Compound & Symmetry & System & Method & Remark & Result \\
\hline
β-Ga2O3 & C2/m & Mg on Ga's site next to Si on Ga's site, charge +1, spin 1/2, on the Ga site with 4 O at a mean 1.84 Å and the Ga site with 6 O at a mean 2.00 Å, about C1 symmetry, nucleus: Ga with 4 O at 1.83 to 1.87 Å, 4.36 Å from the atom with the most spin & DD-PBE0 on HSE06 geometries & the isotropic part lacks core polarization & Fermi contact term for ⁶⁹Ga -5.02 MHz; Ga-69 dipolar hyperfine constant A_dip (A∥ = A_iso + 2A_dip) 1.33 MHz \\
H_i near the Si3N4/Al0.25Ga0.75N interfaces (polar faces of Al0.25Ga0.75N) & - & within amorphous Si3N4, 5.7 Å from interface 2, where it meets the (000-1) nitrogen face of Al0.25Ga0.75N, attached to 1 N at charge +1 versus 1 Si at charge -1 & TASK & one site in one model; its rebonding leaves an atom further out short of a bond; the defect moves or rebonds away from this site; the H stays a proton, with its electrons on the stack's own atoms; its depth differs with its charge; the same calculation in HSE06 missed its lab check & defect effective U parameter centered on charge state 0 -4.06 eV \\
diffusion of the pair of substitutional Ti and a vacancy on Rh sites along the Σ5 (310)[001] symmetric tilt grain boundary in CsCl-type RhAl & - & - & RPBE & not checked against measurements; a path might leave an antisite behind; may depend on the cell's width; not relaxed in its magnetic state & migration barrier along the easiest direction, referenced to bulk -2.09 eV; migration barrier in the easiest direction minus the bulk's, plus the segregation energy -3.62 eV \\
initially bare amorphous InGaZnO4 surface at an adsorbed HCl coverage of 7.7 nm⁻² & - & surface area of 1.16 nm² per cell & r2SCAN+rVV10 & a rebuilt layer, which a real surface needn't reach; from a provisional projection; one patch of a glass that a learned potential made & mean ICOHP of the intact back bonds to Ga, In, Zn before the modification (surface O bonded to 1 H of the added atoms) -4.59 eV; mean ICOHP of the intact back bonds to Ga, In, Zn after the modification (surface O bonded to 1 H of the added atoms) -3.76 eV \\
H2O-mediated scission of the Si-N bond in Si(NH2)2-NH of the Si(NH2)2NH(SiH2NH)3 ring (Si3N4 cluster model) in aqueous solution & - & associative pathway in pure water, 3 extra explicit H2O & r2SCAN-D4/SMD//B3LYP-D4 & this method missed its lab check & G(TS4) − G(separated reactants) for Si-N cleavage at 25 °C 21.8 kJ mol⁻¹; ΔG of the product complex vs. separated reactants (25 °C) -46.6 kJ mol⁻¹ \\
reaction H2* → 2 H* on Al-terminated RuAl(100) precovered with 7.4 CH3 per nm² & - & in-plane cell area 1.07 nm² & optB88-vdW//rev-vdW-DF2 & the same calculation in rev-vdW-DF2 missed its lab check on clean surfaces' barriers & transition-state energy relative to the separately adsorbed products 1.63 eV; transition-state energy referenced to the vapor-phase reactant 0.98 eV; transition-state energy relative to that on the clean surface, both referenced to the gas phase 0.13 eV \\
Si2H6 adsorbed on Si-terminated C54-TiSi2(111) precovered with 15.4 F per nm² & - & 1.36 nm² cell & optB88-vdW//rev-vdW-DF2 & the same calculation in rev-vdW-DF2 missed its lab check on clean surfaces; the surface itself rearranges; the layer rearranges into a lower form than its reference; it may split as it lands; the layer has a lower arrangement that the search missed; may include a further rebuilding of the surface & adsorbate binding energy (negative = attractive) -0.45 eV \\
reaction IrCl(CO)3* → Ir(CO)3* + Cl* on Si-terminated IrSi(011) (axes b < a < c) precovered with 7.6 CH3 per nm² & - & in-plane cell area 1.57 nm² & rev-vdW-DF2 & this method missed its lab check on clean surfaces' barriers; the saddle has no imaginary mode on a rigid slab; the surface itself rearranges; the layer rearranges into a higher form than its reference, and a lower one may exist; it binds differently on the clean surface & transition-state energy relative to that on the clean surface, both referenced to the gas phase 3.08 eV \\